Computed values

| Compound | Symmetry | System | Theory | Remark | Activation energy of diffusion at a fixed vacancy concentration [eV] |
|---|---|---|---|---|---|
| IrAl | #221 | vacancy-mediated migration of cobalt, on Al's site, paired with a vacancy of Al | optB86b-vdW on r2SCAN geometries | the same calculation in r2SCAN missed its lab check | 2.85 |
| Mo₃Al | #223 | vacancy-mediated migration of osmium, on Mo's site, paired with a vacancy of Mo | optB86b-vdW on r2SCAN geometries | the same calculation in r2SCAN missed its lab check; an upper bound | 3.00 |
| HfC | #225 | vacancy-mediated migration of iron, on C's site, paired with a vacancy of C | RPBE on r2SCAN geometries | the same calculation in r2SCAN missed its lab check | 2.13 |
| CuAl₂ | #140 | vacancy-mediated migration of scandium, on Al's site, paired with a vacancy of Al | RPBE on r2SCAN geometries | the same calculation in r2SCAN missed its lab check; an upper bound | 0.53 |
| Ti₂N | #136 | vacancy-mediated migration of sodium, on Ti's site, paired with a vacancy of Ti | r2SCAN | this method missed its lab check | 2.05 |
| HfB₂ | #191 | vacancy-mediated migration of iron, on Hf's site, paired with a vacancy of Hf | r2SCAN | this method missed its lab check; may not be converged with the cell's size; an upper bound | 5.15 |
| OsAl | #221 | vacancy-mediated migration of iridium, on Os's site, paired with a vacancy of Os | optB86b-vdW on r2SCAN geometries | the same calculation in r2SCAN missed its lab check; an upper bound | 2.82 |
| MoP | #187 | vacancy-mediated migration of iridium, on P's site, paired with a vacancy of P | optB86b-vdW on r2SCAN geometries | the same calculation in r2SCAN missed its lab check; an upper bound | 1.41 |
| Ru₂Al₃ | #139 | vacancy-mediated migration of indium, on Ru's site, paired with a vacancy of Ru | optB86b-vdW on r2SCAN geometries | the same calculation in r2SCAN missed its lab check; an upper bound | 2.88 |
| ZrSi₂ | #63 | vacancy-mediated migration of gold, on Si's site, paired with a vacancy of Si, axes c < a < b | optB86b-vdW on r2SCAN geometries | the same calculation in r2SCAN missed its lab check | 1.46 |
| AuAl₂ | #225 | vacancy-mediated migration of indium, on Al's site, paired with a vacancy of Al | PBEsol on r2SCAN geometries | the same calculation in r2SCAN missed its lab check | 0.78 |
| NbAl₃ | #139 | vacancy-mediated migration of calcium, on Al's site, paired with a vacancy of Al | r2SCAN | this method missed its lab check | 1.52 |
| TiSi₂ | #70 | vacancy-mediated migration of cadmium, on Si's site, paired with a vacancy of Si, axes a < b < c | optB86b-vdW on r2SCAN geometries | the same calculation in r2SCAN missed its lab check | 0.40 |
| NbC | #225 | vacancy-mediated migration of cadmium, on Nb's site, paired with a vacancy of Nb | r2SCAN | this method missed its lab check; an upper bound | 3.65 |
| Ti5Si3 | P63/mcm | Hf migration by the vacancy mechanism, on Ti's site, paired with a vacancy of Ti | PBEsol on r2SCAN geometries | the same calculation in r2SCAN missed its lab check; a structure wasn't relaxed in its final electronic state | 2.87 |
| WSi2 | I4/mmm | Ga migration by the vacancy mechanism, on Si's site, paired with a vacancy of Si | optB86b-vdW on r2SCAN geometries | the same calculation in r2SCAN missed its lab check; may not be converged with the cell's size | 0.77 |